Computed values

Within HSE06, Ti3RuPd4(110) (No. 123) (thickness t = 9.0 Å) is found to have a calculated band gap of 0.00 eV.

Within HSE06, Hf2ZrCoCu2Al3(010) (No. 38) (thickness t = 22.3 Å) is found to have a calculated band gap of 0.00 eV.

ordered InAs0.25Sb0.75 (No. 121) was studied in LDA, where its calculated band gap equals 0.00 eV.

HfZrMo2Si2 (No. 31) was studied in AM05, where its calculated band gap equals 0.00 eV.

Hf4RhPd(010) (No. 65) (thickness t = 10.5 Å) was studied in HSE06, where its calculated band gap equals 0.00 eV.

Within HSE03, TaNb2W3 (No. 123) is found to have a calculated band gap of 0.00 eV.

Within PBEsol, the (110) surface of MoCr (Pm-3m) (10.5 Å film) is found to have a calculated band gap of 0.00 eV.

Mn4GeS8 (No. 216) was studied in LDA, where its calculated band gap equals 0.00 eV.

Within HSE06, the (001) surface of TiGe (Cmcm) (12.8 Å film) is found to have a calculated band gap of 0.00 eV.

Within HISS, Ba4CaAg(110) (No. 123) (thickness t = 11.6 Å) is found to have a calculated band gap of 0.00 eV.

Within HSE06, YScPd2 (No. 225) is found to have a calculated band gap of 0.00 eV.

Ru5RhPt2(11-20) (No. 156) (thickness t = 6.8 Å) was studied in MS0, where its calculated band gap equals 0.00 eV.